First-principles data

Q: What does r²SCAN+SOC give for the (110) surface of Y3Au2Ga (space group P4/mmm) (10.0 Å film)?
A: The vacuum work function is 3.48 eV.

Q: What does PBEsol give for a W₂CoNi(010) slab (space group No. 12) (slab thickness = 8.3 Å)?
A: The calculated band gap is 0.00 eV.

Q: What does r²SCAN give for Ba2AuIn3Al4 (space group P-4m2)?
A: The average DOS within approximately ±0.4 eV of the Fermi level is 0.355 states/eV per atom.

Task: estimate the HSE06+D3(BJ) result for a neutral vanadium antisite on the Hf site in HfVS₄ (space group No. 164) (relative to the pure elements, supercell of 36 atoms) (remark: doubtful: it includes the strain energy of another functional's geometry).
Answer: E_f 2.66 eV